DFT results

Within transition-state theory on rev-vdW-DF2//r2SCAN+rVV10, Mo(CO)6 adsorbed on a full inhibitor layer of octylphosphonic acid (bound by OctPO3H2 + NH2* → PC8H18O3* + NH3; 4.3 per nm²), less one molecule per cell, on amorphous Si₃N₄ with surface densities of 4.3 NH₂ and 4.3 NH per nm² (1.16 nm² cell, gas at 10 Pa) (remark: not checked against measurements; one patch of a glass that a learned potential made; the reference layer relaxed to a lower form; the slab has a lower form; with estimated vibrations) is found to have a log10 of the equilibrium fractional coverage by the intact molecule, ignoring reactions (250 °C) of -9.2.

(ethylcyclopentadienyl)(pyrrolyl)ruthenium adsorbed on a full inhibitor layer of butanethiol (bound by BuSH → C4H9S* + ½ H2; 6.1 per nm²), less one molecule per cell, on bare Cu(111) (1.48 nm² cell, gas at 10 Pa) was studied in transition-state theory on optB88-vdW//r2SCAN+rVV10 (remark: not checked against measurements; with estimated vibrations), where its log10 of the equilibrium fractional coverage by the intact molecule, ignoring reactions (250 °C) equals -6.6.

Within transition-state theory on r2SCAN+rVV10, bis(acetylacetonato)dicarbonylruthenium adsorbed on a full inhibitor layer of aniline (bound by aniline → C6H6N* + ½ H2; 4.5 per nm²), less one molecule per cell, on bare TiN(100) surface (1.78 nm² cell, gas at 10 Pa) (remark: not checked against measurements; with estimated vibrations) is found to have a log10 of the equilibrium fractional coverage by the intact molecule, ignoring reactions (250 °C) of -7.5.

Within transition-state theory on rev-vdW-DF2//r2SCAN+rVV10, HfCl4 adsorbed on a full inhibitor layer of aniline (bound by aniline → aniline*; 0.9 per nm²) on amorphous Al₂O₃ slab terminated by 7.2 F per nm² (1.11 nm² cell, gas at 10 Pa) (remark: not checked against measurements; one patch of a glass that a learned potential made; the slab has a lower form; with estimated vibrations) is found to have a log10 of the equilibrium fractional coverage by the intact molecule, ignoring reactions (250 °C) of -4.0.

Within transition-state theory on ωB97M-V//r2SCAN+rVV10, Mo(CO)6 adsorbed on NH₂-terminated α-cristobalite SiO₂(101) (4.9 NH₂/nm²) (1.63 nm² cell, gas at 10 Pa) (remark: not checked against measurements; the slab has a lower form; the surface is metastable, as it has a lower form) is found to have a log10 of the equilibrium fractional coverage by the intact molecule, ignoring reactions (250 °C) of -8.4.

H2O adsorbed on a full inhibitor layer of CF3COOH (bound by CF3COOH → C2OF3* + O* + ½ H2; 3.4 per nm²) on bare tungsten(110) (1.48 nm² cell, gas at 10 Pa) was studied in transition-state theory on r2SCAN+rVV10 (remark: this method missed its lab check on layers' densities and losses), where its log10 of the equilibrium fractional coverage by the intact molecule, ignoring reactions (250 °C) equals -3.7.

Within transition-state theory on optB88-vdW//r2SCAN+rVV10, tris(methylcyclopentadienyl)yttrium adsorbed on amorphous HfO2 with 6.7 OH per nm² (1.19 nm² cell, gas at 10 Pa) (remark: not checked against measurements; crowded by its periodic images; one patch of a glass that a learned potential made) is found to have a log10 of the equilibrium fractional coverage by the intact molecule, ignoring reactions (250 °C) of -0.9.

H2 adsorbed on Cu2O(100) with 5.6 bridging OH per nm² (a model of copper's native oxide), carrying the product of O-H* + CoCp2 → O-Co(C5H5)* + CpH (1.43 nm² cell, gas at 10 Pa) was studied in transition-state theory on r2SCAN+rVV10 (remark: not checked against measurements; a bond of the adsorbed molecule is much longer than in the gas; the precursor's own reaction is doubtful), where its log10 of the equilibrium fractional coverage by the intact molecule, ignoring reactions (250 °C) equals -11.3.

H2 adsorbed on amorphous MoO3 with 4.1 OH per nm² (a model of molybdenum's native oxide), carrying the product of Ru(chd)(CO)3 → Ru(chd)(CO)2* + CO (1.46 nm² cell, gas at 10 Pa) was studied in transition-state theory on r2SCAN+rVV10 (remark: not checked against measurements; one patch of a glass that a learned potential made; the precursor's own reaction is doubtful), where its log10 of the equilibrium fractional coverage by the intact molecule, ignoring reactions (250 °C) equals -8.8.

HfCl4 adsorbed on a full inhibitor layer of butylphosphonic acid (bound by BuPO3H2 + OH* → PC4H10O3* + H2O; 1.4 per nm²) on amorphous WO₃ slab with a surface OH density of 4.1 per nm², modeling the native oxide on tungsten (1.46 nm² cell, gas at 10 Pa) was studied in transition-state theory on rev-vdW-DF2//r2SCAN+rVV10 (remark: not checked against measurements; one patch of a glass that a learned potential made; the adsorbed precursor has a lower state, perhaps behind a barrier; with estimated vibrations), where its log10 of the equilibrium fractional coverage by the intact molecule, ignoring reactions (250 °C) equals -4.6.

Within transition-state theory on optB88-vdW//r2SCAN+rVV10, bis(ethylcyclopentadienyl)ruthenium adsorbed on a full inhibitor layer of octylphosphonic acid (bound by OctPO3H2 → PC8H18O3* + ½ H2; 5.7 per nm²) on bare ruthenium(0001) (1.57 nm² cell, gas at 10 Pa) (remark: not checked against measurements; with estimated vibrations) is found to have a log10 of the equilibrium fractional coverage by the intact molecule, ignoring reactions (250 °C) of -8.9.

(tert-butyl)phosphine adsorbed on Ge(100)-(2×1), with one H on each dimer atom (1.28 nm² cell, gas at 10 Pa) was studied in transition-state theory on ωB97M-V//r2SCAN+rVV10 (remark: not checked against measurements), where its log10 of the equilibrium fractional coverage by the intact molecule, ignoring reactions (250 °C) equals -8.6.

MoO2Cl2 adsorbed on NiSi(010) (bare, space group Pnma, shortest axis b) (1.13 nm² cell, gas at 10 Pa) was studied in transition-state theory on optB88-vdW//r2SCAN+rVV10 (remark: not checked against measurements; a structure isn't fully relaxed; includes a rearrangement of the surface; the adsorbed molecule has a nearly broken bond; the slab has a lower form), where its log10 of the equilibrium fractional coverage by the intact molecule, ignoring reactions (250 °C) equals 0.0.

Within transition-state theory on rev-vdW-DF2//r2SCAN+rVV10, H2 adsorbed on a full inhibitor layer of butylphosphonic acid (bound by BuPO3H2 + H* → PC4H10O3* + H2; 5.1 per nm²) on Si(100) (2×1) reconstructed surface with every dimer atom capped by one H (1.18 nm² cell, gas at 10 Pa) (remark: r2SCAN+rVV10 missed its lab check on layers' densities and losses) is found to have a log10 of the equilibrium fractional coverage by the intact molecule, ignoring reactions (250 °C) of -7.1.

Within transition-state theory on optB88-vdW//r2SCAN+rVV10, HfCl4 adsorbed on bare β-Mo2N(001) (1.44 nm² cell, gas at 10 Pa) (remark: not checked against measurements; its electronic state is in doubt; r2SCAN+rVV10's magnetism here may be an artefact; the slab has a lower form) is found to have a log10 of the equilibrium fractional coverage by the intact molecule, ignoring reactions (250 °C) of 0.0.

Within transition-state theory on r2SCAN+rVV10, MoCl5 adsorbed on a full inhibitor layer of 3-hexyne (bound by hexyne + H* → C6H11*; 2.8 per nm²), less one molecule per cell, on wurtzite-type CoO(0001) surface with a bridging OH coverage of 5.7 nm⁻² (model of the native oxide of Co) (1.40 nm² cell, gas at 10 Pa) (remark: not checked against measurements; with estimated vibrations) is found to have a log10 of the equilibrium fractional coverage by the intact molecule, ignoring reactions (400 °C) of 0.0.

RuO4 adsorbed on clean CoSi₂(111) terminated by a Si-Co-Si trilayer (1.10 nm² cell, gas at 10 Pa) was studied in transition-state theory on rev-vdW-DF2//r2SCAN+rVV10 (remark: not checked against measurements), where its log10 of the equilibrium fractional coverage by the intact molecule, ignoring reactions (250 °C) equals 0.0.

H2 adsorbed on a full inhibitor layer of pyridine (bound by pyridine → C5H4N* + ½ H2; 4.6 per nm²) on bare molybdenum(110) (1.54 nm² cell, gas at 10 Pa) was studied in transition-state theory on optB88-vdW//r2SCAN+rVV10 (remark: r2SCAN+rVV10 missed its lab check on layers' densities and losses), where its log10 of the equilibrium fractional coverage by the intact molecule, ignoring reactions (250 °C) equals -7.4.

Tetrakis(dimethylamido)hafnium adsorbed on a full inhibitor layer of pyridine (bound by pyridine → C5H4N* + ½ H2; 4.2 per nm²), less one molecule per cell, on bare platinum(111) (1.67 nm² cell, gas at 10 Pa) was studied in transition-state theory on r2SCAN+rVV10 (remark: not checked against measurements; with estimated vibrations), where its log10 of the equilibrium fractional coverage by the intact molecule, ignoring reactions (250 °C) equals -6.7.